Simulation summary

Formula & Symmetry & System & Theory & Remark & Highest Γ-point phonon frequency [1/cm] \\
\hline
SnTe & Pnma & at 3 GPa & rVV10 & without LO-TO splitting & 136 \\
W2NiAl3 & R-3m & -4.5% uniaxial strain along [0001] & PBEsol & without LO-TO splitting & 590 \\
B2 NiMn & - & +1.5% [111] uniaxial strain & r2SCAN & without LO-TO splitting & 263 \\
Si2Ge3C & Imm2, no. 44 & (001) biaxial strain, ε = +0.5% & PBEsol & without LO-TO splitting & 641 \\